{"compound": "glassy Se0.58As0.19Si0.18Sb0.05", "method": "r2SCAN+rVV10", "remark": "a learned potential made the glass", "harmonic heat capacity (100 K) [J/(g K)]": 0.219, "harmonic heat capacity (150 K) [J/(g K)]": 0.267, "harmonic heat capacity (200 K) [J/(g K)]": 0.294, "harmonic heat capacity (250 K) [J/(g K)]": 0.311, "harmonic heat capacity (300 K) [J/(g K)]": 0.321, "harmonic heat capacity (400 K) [J/(g K)]": 0.333}